[DFT (PBE)] Cr3O4 (Fd-3m), at 8 GPa: net moment = 0.29 μB/atom